| crystal | symmetry | case | functional | remark | result |
|---|---|---|---|---|---|
| NbFeP | Pnma | - | MACE-MPA-0 (machine-learned potential) | - | bulk modulus B 274 GPa |
| Ca₂Ir₂GaSi | P4mm | Na_Ca defect (8-fold site), substitution level 1/8 | SOGGA | doubtful: it includes the strain energy of another functional's geometry | substitution energy 1.1 eV |
| SrPt₅Sb | P1̄ | Pt_Sb (q = 0) defect, 42-atom supercell, referenced to the pure elements | r²SCAN-L | doubtful: it includes the strain energy of another functional's geometry | formation energy E_f 1.9 eV |
| CrAlB | P2/m | - | TM | - | mean density of states in a window of roughly ±0.4 eV centred on EF 0.595 states/eV per atom |
| KH2N | P21212 | (010) surface, 10.5 Å film | DFT (PBEsol) | - | ionization energy 3.0 eV |
| H₄MnSOCl₂ | C2 | - | SCAN | - | maximum site-projected spin moment 4.531 μ_B |
| LiCaSi₂ | Pnma | Mg_Li defect, Mg doping level: 12.5% | HSE06 hybrid DFT | - | mean density of states in a window of roughly ±0.4 eV centred on EF 0.206 states/eV per atom |
| Ag2SnSbTe4 | P2/m | neutral Sn vacancy, 32-atom cell, from the pure elements | r2SCAN meta-GGA | - | formation energy E_f 1.2 eV |
| Ba₃Sr₃AgZn₂ | P31m | Hg_Zn defect, substitution level 1/6 | DFT (PBEsol) | - | substitution energy -1.0 eV |
| Pd₂InGa (101̄0) surface | P6₃/mmc | film 10.8 angstroms in thickness | r2SCAN meta-GGA | - | average nearest-neighbor distance 2.568 Å; film thickness (nucleus to nucleus) 9.529 Å; shortest interatomic contact 2.446 Å |
| Al2PAs | Pca21 | (100) surface, 10.2 Å film | SCAN | - | ionization energy 5.8 eV |
| MgZrN₂ | Pnma | Li_Mg defect, substitution level 1/8 | HSE06 hybrid DFT | - | calculated widest DOS gap near the Fermi level EF 2.502 eV; calculated E_gap (HOMO-LUMO) 0.000 eV |
| Pd₃Bi₂MnO₈ | P1̄ | - | HSE06 hybrid DFT | - | mean density of states in a window of roughly ±0.4 eV centred on EF 0.019 states/eV per atom; maximum site-projected spin moment 2.843 μ_B |
| copper trifluoride (CuF₃) | C2/m | - | rVV10 | - | maximum site-projected spin moment 1.098 μ_B |
| MgZr₂ (101̄1) surface | C2/m | film 13.7 angstroms in thickness | r²SCAN+SOC | - | E_vac − EF 3.8 eV |
| Na₆FeS₄ | P6₃mc | Cu_Fe defect, substitution level 1/4 | r2SCAN meta-GGA | - | net μ_spin per cell 13 μ_B; maximum site-projected spin moment 3.523 μ_B |
| Cd2HgS2Se | Imm2 | (010) surface, 6.3 Å film | HSE06 hybrid DFT | - | calculated bandgap energy 2.0 eV |
| Ba₂PtPd | - | (100) surface slab, film thickness ~11 Å, plane indexed on the ordered lattice, Rh replacing the outermost Pd atoms | r2SCAN meta-GGA | - | calculated bandgap energy 0.0 eV |
| RhPt2Sn4 | R-3m | (10-11) surface, 3.6 Å film | mBEEF | doubtful: it includes the strain energy of another functional's geometry | surface energy γ 0.8 J/m^2 |
| CaLaPt₂Ni₆B₂ | P6/mmm | Ca_Pt (q = 0) defect, 36-atom supercell, referenced to the pure elements | PET-OMat-S (machine-learned potential) | - | formation energy E_f 0.8 eV |
| Co₄Pt₅Ni (110) surface | P4/mmm | film 3.8 angstroms in thickness | DFT (PBEsol) | - | E_vac − EF 5.3 eV |
| H₃CdSI₃ | P1 | freestanding sheet, 4-layer slab | HISS | - | effective mass of electrons 0.40 m0 |
| Sc₃Hf₂ZrN₆ (010) surface | C2/m | film 9.5 angstroms in thickness | DFT (PBEsol) | - | mean density of states in a window of roughly ±0.2 eV centred on EF 0.470 states/eV per atom |
| Re₂SSeTe₂ | P1̄ | freestanding sheet, 2-layer slab | rVV10 | - | CBM depth below vacuum 4.2 eV |